First-principles data

DFT (PBEsol) run on ordered AlP0.75Sb0.25 (space group Cm), lattice fixed to that of Ga4P3Sb finished: lowest Γ-point phonon frequency excluding acoustic modes (imaginary reported as negative) = 61.29 cm^-1
PET-OMat-S+D3(BJ) (machine-learned potential) run on In3PAs2 (space group P6_3mc) finished: lowest Γ-point phonon frequency excluding acoustic modes (imaginary reported as negative) = 27.37 cm^-1
PBE+D3 run on ordered InP0.5As0.5 (space group P-4m2), under biaxial strain of +1.2% in the (001) plane finished: lowest Γ-point phonon frequency excluding acoustic modes (imaginary reported as negative) = 67.52 cm^-1
SevenNet-l3i5 (machine-learned potential) run on CsGaF4 (space group I-4m2) finished: lowest Γ-point phonon frequency excluding acoustic modes (imaginary reported as negative) = -45.88 cm^-1